DFT-r2SCAN run on In2 Ni3 Sn1 (space group P6/mmm) finished: resistivity ρ at 300 K = 9 μΩ cm
DFT-r2SCAN run on B1 C17 Ca3 (space group Amm2), spin-orbit: if heavy finished: α²F-weighted log-average phonon energy from r2SCAN, including any correction for SOC = 24.7 meV, clean-limit λ_L (r2SCAN, SOC-corrected where applicable) = 69 nm, clean-limit coherence length (r2SCAN, with any SOC correction) = 28 nm, r2SCAN pairing gap variation over the Fermi surface, with spin-orbit correction if any = 46 %, λ⟨ω²⟩ (r2SCAN, with any SOC correction) = 3962 meV²
DFT-HSE06 run on gallium mononitride (space group P4/nmm) finished: theoretical VBM–CBM gap = 2.1 eV [experiment: GaN (hexagonal, P63mc): band gap 3.36 eV (300 K)]
DFT-r2SCAN run on Li1 N12 Na3 (space group P422) finished: density = 2.11 g cm⁻³, E_hull (compound itself excluded from the hull) = 60 meV atom⁻¹, crystal binding energy relative to isolated atoms = 3.98 eV per atom
DFT-r2SCAN run on Al4 C4 Mg3 Se1 (space group R3̄m) finished: ΔH_f = -0.3 eV per atom
DFT-r2SCAN run on Ca3 Cd1 O4 (space group Pm3̄m) finished: atomic volume = 14 Å³ per atom
DFT-HSE06 run on Li1 Mg4 O12 V3 (space group I4̄2d) finished: theoretical minimum vertical gap between the valence and conduction bands = 5.12 eV, density = 3.36 g cm⁻³, E_hull (compound itself excluded from the hull) = 4 meV atom⁻¹
DFT-r2SCAN run on Ba1 Cs1 O4 V1 (space group Pnma), (2 1 0) facet finished: surface energy γ = 0.4 J/m^2
DFT-HSE06 run on As1 Cu1 Te1 (space group Pnma) finished: magnetization M = 0.0 Bohr magnetons per atom
DFT-r2SCAN run on Au3 Pd1 Sc2 (space group P4mm) finished: shear modulus = 50 GPa, modulus of elasticity = 132 GPa
DFT-r2SCAN run on Bi14 O24 S1 (space group Cm), (2 2 1̄) facet finished: surface energy γ = 0.3 J/m^2
DFT-r2SCAN run on Ru2 W1 (space group Cmcm) finished: theoretical VBM–CBM gap = 0.0 eV